diamond cubic Si [Fd-3m], Pt on Si's site next to Zn on Si's site, charge -1, spin 1/2, about Cs symmetry, nucleus: Si with 4 Si at 2.36 Å, 5.99 Å from the atom with the most spin, mean of 2 alike / DD-PBE0 on HSE06 geometries (remark: sensitive to the k-mesh; the isotropic part lacks core polarization) / isotropic ²⁹Si hyperfine coupling a -20.1 MHz / axial ²⁹Si hyperfine coupling b (A∥ = a + 2b) -2.13 MHz